Simulation summary

Ru(0001)-(2×2) with 0.25 ML of O in hcp sites, S atom (bonded to 3 Ru of the surface) of reacted COS (split into CO (on Ru) and S (on Ru)), adsorbed at an areal density of 0.99/nm²; r2SCAN+rVV10 (remark: other products may be lower); d_min(S_ads–Ru_surf) 2.30 angstrom; maximum S–Ru bond distance to the substrate 2.31 angstrom; Δz above the uppermost heavy atom of the adsorbate-free surface 0.7 angstrom